Task: estimate the PET-OMat-S (machine-learned potential) result for Ge5 Pb1 [C2/m, #12].
Answer: volume 27 Å³ per atom

Q: What does PBEsol give for Al3 As2 Ga1 P1 Sb1 [Pm, #6]?
A: The E_form is -0.3 eV atom⁻¹.